Calculated properties

With PBEsol, we obtain for Pb$_{2}$FeNbO$_{6}$ (space group Fm$\bar{3}$m, cubic) (non-spin-polarized) an energy relative to the ferromagnetic start of 146.8 meV per Fe atom.